At the HSE06 ΔSCF on r2SCAN+rVV10 geometries level, an F atom (bonded to Xe, and to Hf of the surface) of intact adsorbed XeF2 on fluorinated (-111) face of monoclinic-phase HfO2 carrying 18.3 fluorine atoms per square nanometer (coverage 0.76 per nm²) (remark: its lab check passed, but had no case like this; the surface is metastable, as it has a lower form; a bond of the surface opens) shows an EB(F 1s) (adsorbate-free surface E_vac = 0, calibrated to one experimental line) of 692.18 eV.